SevenNet-l3i5+D3(BJ) (machine-learned potential) gives stannite Cu2HgSnSe4 [I-42m] (remark: without LO-TO splitting) a highest Γ-point phonon frequency of 224 cm-1. rVV10 gives Zr2SnSe3Te3 [P3m1] (remark: without LO-TO splitting) a highest Γ-point phonon frequency of 222 cm-1.